Q: What does HSE06@PBE give for Zn3SiO5 (P4/nmm, no. 129)?
A: The calculated smallest direct gap is 3.435 eV.